First-principles data

## diamond cubic Si, hydrogen interstitial (H_i), charge 0, spin 1/2, about D3d symmetry, nucleus: Si with 4 Si at 2.35 to 2.36 Å, 4.15 Å from the atom with the most spin, mean of 6 alike
r2SCAN on HSE06 geometries results
remark: this charge is never the stable one; probably depends on the cell's size; the isotropic part lacks core polarization
²⁹Si isotropic hyperfine coupling constant: -6.63 MHz
²⁹Si dipolar hyperfine coupling T (A∥ = a_iso + 2T): -0.06 MHz